Simulation summary

When a B substitutional on C in 3C-CSi ([defect] = 1×10²⁰ cm⁻³, q = -1, ignoring scattering from mobile carriers) is calculated with HSE06 (partly with r2SCAN force constants) + T-matrix and Boltzmann transport (remark: the same calculation in r2SCAN missed its lab check on dopants that give free carriers; the defect's scattering is probably a little low; the change in the bonds probably reaches beyond the atoms calculated), the lattice thermal conductivity at 200 K is 854 W/(m K), the lattice thermal conductivity at 400 K is 334 W/(m K) and the lattice thermal conductivity at 600 K is 208 W/(m K).
We ran HSE06 (partly with r2SCAN force constants) + T-matrix and Boltzmann transport on a C substitutional on Hf in baddeleyite-type HfO2 (q = -4, C relaxed into a vacancy–C_i-like complex, phonon–electron scattering omitted, n_def = 1 × 10^20 cm^-3, directional avg.) (remark: the same calculation in r2SCAN missed its lab check on dopants that give free carriers; the defect's scattering is probably a little low; the host's anharmonic force constants fit less well than usual) and found that its lattice thermal conductivity at 200 K is 11.4 W/(m K), its lattice thermal conductivity at 400 K is 6.93 W/(m K) and its lattice thermal conductivity at 600 K is 5.16 W/(m K).
When V_C in cubic diamond (C) ([defect] = 1×10²⁰ cm⁻³, q = +2, ignoring scattering from mobile carriers) is calculated with HSE06 (partly with r2SCAN force constants) + T-matrix and Boltzmann transport (remark: the same calculation in r2SCAN missed its lab check on dopants that give free carriers; from a small supercell, whose images affect the defect strongly; a lower structure may have been missed; this charge state may not be the stable one), the lattice thermal conductivity at 200 K is 1410 W/(m K), the lattice thermal conductivity at 400 K is 531 W/(m K) and the lattice thermal conductivity at 600 K is 425 W/(m K).
When a Mg substitutional on In in ZB InP ([defect] = 1×10²⁰ cm⁻³, q = -1, ignoring scattering from mobile carriers) is calculated with PBEsol (partly with r2SCAN force constants) + T-matrix and Boltzmann transport (remark: the same calculation in r2SCAN missed its lab check on dopants that give free carriers; the defect's scattering is probably a little low; the change in the bonds probably reaches beyond the atoms calculated), the lattice thermal conductivity at 200 K is 38.1 W/(m K), the lattice thermal conductivity at 400 K is 20.4 W/(m K) and the lattice thermal conductivity at 600 K is 13.3 W/(m K).
When a B substitutional on Al in wurtzite AlN (P63mc, No. 186) (charge state 0, defect concentration 1×10²⁰ cm⁻³, orientational average) is calculated with PBEsol (partly with r2SCAN force constants) + T-matrix and Boltzmann transport (remark: the same calculation in r2SCAN missed its lab check), the lattice thermal conductivity at 200 K is 413 W/(m K), the lattice thermal conductivity at 400 K is 164 W/(m K) and the lattice thermal conductivity at 600 K is 104 W/(m K).
We ran r2SCAN + T-matrix and Boltzmann transport on an interstitial Cu atom in zinc-blende Ge0.5Si0.5 (F-43m, No. 216) (ordered structure, +1 charge state, defect concentration 1×10²⁰ cm⁻³, electron-phonon scattering neglected) (remark: this method missed its lab check on dopants that give free carriers; the real, disordered material conducts heat much less well; rough, as an atom is too loosely held to be harmonic) and found that its lattice thermal conductivity at 200 K is 66.3 W/(m K), its lattice thermal conductivity at 400 K is 39.5 W/(m K) and its lattice thermal conductivity at 600 K is 29.6 W/(m K).
When a Mg substitutional on Ga in beta-Ga2O3 (C2/m, No. 12) (Ga_oct site, charge state -1, n_def = 1 × 10²⁰ cm⁻³, scattering by free carriers not included, isotropic average) is calculated with HSE06 (partly with r2SCAN force constants) + T-matrix and Boltzmann transport (remark: the same calculation in r2SCAN missed its lab check on dopants that give free carriers; the defect's scattering is probably a little low), the lattice thermal conductivity at 200 K is 25.7 W/(m K), the lattice thermal conductivity at 400 K is 11.3 W/(m K) and the lattice thermal conductivity at 600 K is 7.39 W/(m K).
We ran r2SCAN + T-matrix and Boltzmann transport on a Sb substitutional on Ga in zinc-blende GaP (neutral, defect concentration 1 × 10²⁰ cm⁻³) (remark: this method missed its lab check; its structure depends on the supercell's size) and found that its lattice thermal conductivity at 200 K is 30.8 W/(m K), its lattice thermal conductivity at 400 K is 19.1 W/(m K) and its lattice thermal conductivity at 600 K is 14.3 W/(m K).
When a Ti substitutional on Zn in rhombohedral GaInO4Zn (R3m, No. 160) (ordered host, defect charge +2, defect density 1E20/cm³, carrier scattering of phonons omitted, direction-averaged) is calculated with r2SCAN + T-matrix and Boltzmann transport (remark: this method missed its lab check on dopants that give free carriers; the defect's scattering is probably a little low; the real, disordered material conducts heat much less well), the lattice thermal conductivity at 200 K is 35.2 W/(m K), the lattice thermal conductivity at 400 K is 15.5 W/(m K) and the lattice thermal conductivity at 600 K is 10.1 W/(m K).
We ran HSE06 (partly with r2SCAN force constants) + T-matrix and Boltzmann transport on N on Si's site in diamond cubic Si (Fd-3m) (neutral, 1 unpaired electron, N relaxed off the site, 1e20 defects/cm³) (remark: the same calculation in r2SCAN missed its lab check; leaves out scattering by the defect's spin or reorientation; from a small supercell, whose images affect the defect strongly) and found that its lattice thermal conductivity at 200 K is 140 W/(m K), its lattice thermal conductivity at 400 K is 71.6 W/(m K) and its lattice thermal conductivity at 600 K is 49.7 W/(m K).
When Pb on Ga's site in wurtzite GaN (P63mc) (charge +1, no free-carrier scattering, 1e20 defects/cm³, averaged over directions) is calculated with HSE06 (partly with r2SCAN force constants) + T-matrix and Boltzmann transport (remark: the same calculation in r2SCAN missed its lab check on dopants that give free carriers; the defect's scattering is probably a little low; from a small supercell, whose images affect the defect strongly), the lattice thermal conductivity at 200 K is 136 W/(m K), the lattice thermal conductivity at 400 K is 81.4 W/(m K) and the lattice thermal conductivity at 600 K is 60.0 W/(m K).
When Ge on P's site in zinc-blende AlP (F-43m) (charge -1, no free-carrier scattering, 1e20 defects/cm³) is calculated with HSE06 (partly with r2SCAN force constants) + T-matrix and Boltzmann transport (remark: the same calculation in r2SCAN missed its lab check on dopants that give free carriers; the defect's scattering is probably a little low), the lattice thermal conductivity at 200 K is 83.8 W/(m K), the lattice thermal conductivity at 400 K is 44.8 W/(m K) and the lattice thermal conductivity at 600 K is 31.1 W/(m K).
We ran HSE06 (partly with r2SCAN force constants) + T-matrix and Boltzmann transport on an interstitial Mg atom in bixbyite In2O3 (Ia-3, No. 206) ([defect] = 1×10²⁰ cm⁻³, q = +2, ignoring scattering from mobile carriers) (remark: the same calculation in r2SCAN missed its lab check on dopants that give free carriers; the defect's scattering is probably a little low) and found that its lattice thermal conductivity at 200 K is 17.3 W/(m K), its lattice thermal conductivity at 400 K is 8.26 W/(m K) and its lattice thermal conductivity at 600 K is 5.74 W/(m K).
When a substitutional Te atom in diamond-cubic Ge (Fd-3m, No. 227) ([defect] = 1×10²⁰ cm⁻³, q = +2, ignoring scattering from mobile carriers) is calculated with PBEsol (partly with r2SCAN force constants) + T-matrix and Boltzmann transport (remark: the same calculation in r2SCAN missed its lab check on dopants that give free carriers; from a small supercell, whose images affect the defect strongly; the host's gap nearly or wholly closes in this functional), the lattice thermal conductivity at 200 K is 54.5 W/(m K), the lattice thermal conductivity at 400 K is 28.3 W/(m K) and the lattice thermal conductivity at 600 K is 18.8 W/(m K).
When a P substitutional on Al in zinc-blende AlAs (neutral, defect concentration 1 × 10²⁰ cm⁻³) is calculated with r2SCAN + T-matrix and Boltzmann transport (remark: this method missed its lab check), the lattice thermal conductivity at 200 K is 33.7 W/(m K), the lattice thermal conductivity at 400 K is 22.1 W/(m K) and the lattice thermal conductivity at 600 K is 16.6 W/(m K).
When a Sb substitutional on B in c-BN ([defect] = 1×10²⁰ cm⁻³, q = +2, ignoring scattering from mobile carriers) is calculated with r2SCAN + T-matrix and Boltzmann transport (remark: this method missed its lab check on dopants that give free carriers; the defect's scattering is probably a little low), the lattice thermal conductivity at 200 K is 364 W/(m K), the lattice thermal conductivity at 400 K is 280 W/(m K) and the lattice thermal conductivity at 600 K is 245 W/(m K).
When an interstitial As atom in alpha-Al2O3 (+3 charge state, 1 × 10²⁰ defects per cm³, excluding scattering by free carriers, isotropic average) is calculated with PBEsol (partly with r2SCAN force constants) + T-matrix and Boltzmann transport (remark: the same calculation in r2SCAN missed its lab check on dopants that give free carriers; the defect's scattering is probably a little low), the lattice thermal conductivity at 200 K is 38.0 W/(m K), the lattice thermal conductivity at 400 K is 18.3 W/(m K) and the lattice thermal conductivity at 600 K is 12.9 W/(m K).
When Ta on In's site in zinc-blende InAs (F-43m) (charge +2, no free-carrier scattering, 1e20 defects/cm³) is calculated with HSE06 (partly with r2SCAN force constants) + T-matrix and Boltzmann transport (remark: the same calculation in r2SCAN missed its lab check on dopants that give free carriers; the defect's scattering is probably a little low; the change in the bonds probably reaches beyond the atoms calculated; from a small supercell, whose images affect the defect strongly), the lattice thermal conductivity at 200 K is 19.1 W/(m K), the lattice thermal conductivity at 400 K is 11.2 W/(m K) and the lattice thermal conductivity at 600 K is 7.88 W/(m K).
When C on Mg's site in MgO (Fm-3m) (charge +2, C relaxed off the site, no free-carrier scattering, 1e20 defects/cm³) is calculated with PBEsol (partly with r2SCAN force constants) + T-matrix and Boltzmann transport (remark: the same calculation in r2SCAN missed its lab check on dopants that give free carriers; the defect's scattering is probably a little low), the lattice thermal conductivity at 200 K is 50.1 W/(m K), the lattice thermal conductivity at 400 K is 27.8 W/(m K) and the lattice thermal conductivity at 600 K is 19.2 W/(m K).
We ran PBEsol (partly with r2SCAN force constants) + T-matrix and Boltzmann transport on Zr on B's site in cubic BAs (F-43m) (charge +1, Zr relaxed off the site, no free-carrier scattering, 1e20 defects/cm³) (remark: the same calculation in r2SCAN missed its lab check on dopants that give free carriers; from a small supercell, whose images affect the defect strongly) and found that its lattice thermal conductivity at 200 K is 134 W/(m K), its lattice thermal conductivity at 400 K is 81.1 W/(m K) and its lattice thermal conductivity at 600 K is 64.3 W/(m K).
When a Sc substitutional on Sn in rutile O2Sn (P42/mnm, No. 136) (-1 charge state, 1 × 10²⁰ defects per cm³, excluding scattering by free carriers, isotropic average) is calculated with PBEsol (partly with r2SCAN force constants) + T-matrix and Boltzmann transport (remark: the same calculation in r2SCAN missed its lab check on dopants that give free carriers; the defect's scattering is probably a little low), the lattice thermal conductivity at 200 K is 54.5 W/(m K), the lattice thermal conductivity at 400 K is 25.0 W/(m K) and the lattice thermal conductivity at 600 K is 16.0 W/(m K).